DFT results

LAK gives orthorhombic NiGe (Pnma) an average DOS within approximately ±0.2 eV of the Fermi level of 0.300 states/eV per atom.